Computed values

Crystal; System; Method; Result
[Ti(C2O4)3]2- (solvent: water); "distorted octahedral, singlet, ligand bound by 6 carboxyl O; ligand, in any protonation state: oxalate"; ωB97M-V/SMD//B3LYP-D4 with no outer waters; "intrinsic atomic orbital charge on Ti 1.56 e; mean intrinsic atomic orbital charge per oxalate ligand -1.19 e"
[Ti(C2H3O2)(H2O)5]²⁺ in aqueous solution; "pentagonal bipyramidal, doublet, ligand bound by 2 carboxyl O; ligand, in any protonation state: acetate"; ωB97M-V/SMD//B3LYP-D4 with no outer waters; "intrinsic atomic orbital charge on Ti 1.46 e; intrinsic atomic orbital charge on the acetate ligand -0.50 e; mean intrinsic atomic orbital charge per water ligand 0.21 e; intrinsic atomic orbital charge on the most positive H 0.447 e; spin population on Ti 0.99"